Calculated properties

crystal; space group; system; theory; remark; result
TaWMo14; P4/mmm, #123; Ta_Mo× defect (site 5 of 5), 32-atom supercell; DFT-HSE06; -; density of states within about 0.4 eV of the Fermi level 0.401 states/eV per atom
Ca3AlO; Pm-3m, #221; -; LDA (VWN); -; density of states within about 0.4 eV of the Fermi level 0.578 states/eV per atom
Ru2CoCu2Al5; P4mm, #99; Co_Cu× defect (next to 8 Al, 5 Cu and 1 Ru), 40-atom supercell; DFT-r2SCAN; -; "density of states within about 0.4 eV of the Fermi level 0.423 states/eV per atom; spin polarisation near the Fermi level -7.89 %"
YbCr4Al8; I4/mmm, #139; -; DFT (LDA); -; density of states within about 0.4 eV of the Fermi level 0.791 states/eV per atom
TiTaGe; P31m; Zr substituting for Ti, 1 in 9; r2SCAN+SOC; -; density of states within about 0.4 eV of the Fermi level 0.698 states/eV per atom
BaAu3Ge; P4/nmm, #129; -; DFT (LDA); -; density of states within about 0.4 eV of the Fermi level 0.361 states/eV per atom
W3Cr2N5; P-6m2, #187; -; r2SCAN+SOC; -; density of states within about 0.4 eV of the Fermi level 0.687 states/eV per atom
Ti3NbGe5Si3; P2, #3; Nb_Ge× defect (next to 8 Ge, 2 Nb, 1 Si and 3 Ti), 36-atom supercell; DFT-PBEsol; -; density of states within about 0.4 eV of the Fermi level 0.380 states/eV per atom
Ca2Ag4Zn3Al; P-4m2, #115; -; optB88-vdW; doubtful; density of states within about 0.4 eV of the Fermi level 0.424 states/eV per atom
NaSi3Ge3; Cmc21, #36; -; DFT (LDA); -; density of states within about 0.4 eV of the Fermi level 0.250 states/eV per atom
Zr3Pt2NiAl3; P-62m, #189; -; MS0; -; density of states within about 0.4 eV of the Fermi level 0.485 states/eV per atom
InGa2AlAs4; C2/m; neutral Cu interstitial, 32-atom cell; DFT-PBEsol; -; density of states within about 0.4 eV of the Fermi level 0.343 states/eV per atom
Mg2Hf2Ti; I4/mmm, #139; H_i× defect, 25-atom supercell; r2SCAN+SOC; -; density of states within about 0.4 eV of the Fermi level 0.657 states/eV per atom
Sc3Pd2In4; P-6, #174; Pd_Sc× defect, 27-atom supercell; DFT-HSE06; -; density of states within about 0.4 eV of the Fermi level 0.351 states/eV per atom
TiCr2; Fd-3m, #227; Co_Cr defect, doped with 6.25% cobalt; r2SCAN+rVV10; -; density of states within about 0.4 eV of the Fermi level 0.671 states/eV per atom
Ba4AgZn; P4/mmm; -; DFT (LDA); -; density of states within about 0.4 eV of the Fermi level 0.950 states/eV per atom
CoNi6Ge4; P3m1, #156; V_Ge× defect (next to 10 Ni), 33-atom supercell; HISS; -; density of states within about 0.4 eV of the Fermi level 0.361 states/eV per atom
Hf5Sn3; P63/mcm, #193; -; DFT (LDA); -; density of states within about 0.4 eV of the Fermi level 0.631 states/eV per atom
Hf5Zr2C7; I4/mmm, #139; -; DFT-PBEsol; -; "density of states within about 0.4 eV of the Fermi level 0.151 states/eV per atom; shear modulus (Hill average) 184.6 GPa; Young's modulus (Hill average) 442.7 GPa; elastic constant C11 484.4 GPa; elastic constant C12 145.6 GPa; elastic constant C13 105.5 GPa"
Zr12NiSi11; Imm2; -; HISS; -; density of states within about 0.4 eV of the Fermi level 0.337 states/eV per atom
La4AgAl; P4/mmm; -; DFT-HSE06; -; density of states within about 0.4 eV of the Fermi level 0.957 states/eV per atom
Ca2RhPdSn4; Amm2, #38; Ag_Rh defect, site fraction 1/4; DFT-r2SCAN; -; density of states within about 0.4 eV of the Fermi level 0.352 states/eV per atom
CoNi8; I4/mmm, #139; Pd_Ni defect (next to 1 Co and 11 Ni), site fraction 1/24; DFT-PBEsol; -; "density of states within about 0.4 eV of the Fermi level 1.366 states/eV per atom; spin polarisation near the Fermi level -67.88 %; net spin moment of the cell 19.8 μB; largest spin moment on one atom 1.814 μB"
La8P3Se5; R-3m, #166; V_Se× defect (site 3 of 3), 32-atom supercell; DFT-r2SCAN; -; density of states within about 0.4 eV of the Fermi level 0.492 states/eV per atom
TaIrSi; Pnma; Hf substituting for Ta, 1 in 8; DFT-PBEsol; -; density of states within about 0.4 eV of the Fermi level 0.351 states/eV per atom
Ag3Cd; Pm-3m, #221; -; DFT (LDA); -; density of states within about 0.4 eV of the Fermi level 0.262 states/eV per atom
Ca2MgPt7P3; I-4m2, #119; V_P× defect (4-fold site), 26-atom supercell; DFT-r2SCAN; -; density of states within about 0.4 eV of the Fermi level 0.324 states/eV per atom
YSi3; I4/mmm, #139; Bi_Y defect (12-fold site), site fraction 1/8; DFT-r2SCAN; -; density of states within about 0.4 eV of the Fermi level 0.361 states/eV per atom
MgTaRuCo; F-43m; Ni substituting for Co, 1 in 8; DFT (LDA); -; density of states within about 0.4 eV of the Fermi level 0.432 states/eV per atom
Y4Rh3Pd; P4/mmm; neutral Pd vacancy, 32-atom cell; DFT-HSE06; -; density of states within about 0.4 eV of the Fermi level 0.436 states/eV per atom
MgTi2Pd9; P4/mmm, #123; V_Pd× defect (site 3 of 4), 48-atom supercell; rev-vdW-DF2; -; density of states within about 0.4 eV of the Fermi level 0.600 states/eV per atom
ZrSn3S6Te2; Cm, #8; Cl_S defect (site 2 of 4), site fraction 1/12; DFT-PBEsol; -; density of states within about 0.4 eV of the Fermi level 0.234 states/eV per atom